DFT results

Compound	Case	Theory	Remark	Result
clean (001) face of HfO2 in the monoclinic phase	F atom (bonded to S; one of 5 alike) of intact adsorbed SF6, coverage 0.95 per nm²	r2SCAN on r2SCAN+rVV10 geometries	the surface is metastable, as it has a lower form	ground-state q_Bader(F) -0.66 e; max–min spread in initial-state F 1s chemical shifts among like atoms 0.16 eV
clean β-Si3N4(0001) slab	F atom (bonded to Si of the surface; F-surface Si 1.61 Å) of reacted MoF6 (split into F3Mo (on N) and 3 × F (on Si)), coverage 0.67 per nm²	r2SCAN on r2SCAN+rVV10 geometries	the surface is metastable, as it has a lower form; other products may be lower	ground-state q_Bader(F) -0.87 e; Q_Bader of F (final state, incl. core-hole charge) -0.07 e; Bader electrons gained by the adsorbate upon core-hole creation (overestimates the charge transfer) 0.15
AlN(0001) slab with three F adatoms per four first-layer Al atoms	surface F atom (bonded to Al, and to Al of the adsorbate; 0.1 Å below the adsorbate-free surface's top heavy atom) beside intact adsorbed AlMe2Cl, coverage 1.00 per nm²	r2SCAN on r2SCAN+rVV10 geometries	the slab has an unscreened polarization field; at best metastable, as a reacted form is lower; a bond of the surface opens	ground-state q_Bader(F) -0.89 e; Q_Bader of F (final state, incl. core-hole charge) -0.07 e
Si(100)-(2×1):H,OH with one of each on every dimer and all OH along the same edge of the row	F atom (bonded to Si of the surface; one of 2 alike) of reacted SF4 (split into F2S (with no bond to the surface) and 2 × F (on Si)), coverage 0.85 per nm²	r2SCAN on r2SCAN+rVV10 geometries	the surface is metastable, as it has a lower form; other products may be lower	ground-state q_Bader(F) -0.85 e; Q_Bader of F (final state, incl. core-hole charge) -0.06 e; Bader electrons gained by the adsorbate upon core-hole creation (overestimates the charge transfer) 0.19; max–min spread in initial-state F 1s chemical shifts among like atoms 0.08 eV